Computed values

crystal & case & functional & remark & binding energy E$_{b}$ of the carbon 1s level with respect to the vacuum level of the surface without adsorbates (calibrated to one measured line) [eV] \\
\hline
OH-terminated α-cristobalite SiO$_{2}$(101) bearing 4.9 single Si–OH groups per square nanometer & C atom (bonded to 3 H and C; one of 2 alike) of intact adsorbed AlMe2(OiPr), surface concentration Γ = 0.61 nm⁻² & PBEsol ΔSCF on r2SCAN+rVV10 geometries & its lab check passed, but had no case like this & 290.04 \\